formula  symmetry  system  method  ⁶⁹Ga quadrupolar coupling constant C$_Q$ [MHz]  quadrupolar asymmetry parameter η$_Q$  net unpaired spin inside the atomic Voronoi polyhedron [electrons]  integrated s spin density inside the atomic PAW sphere [electrons]  p-orbital spin population in the atom's PAW sphere [electrons]  atomic d spin population ρ$_d$ (PAW sphere) [electrons]
wurtzite GaN  P6$_3$mc  substitutional cobalt impurity at the gallium site (CoGa), charge +1, spin 5/2, about C3v symmetry, nucleus: Ga with 4 N at 1.93 to 1.99 Å, 3.19 Å from the atom with the most spin, mean of 3 alike  HSE06  14.9  0.25  0.010  -0.001  0.007  0.006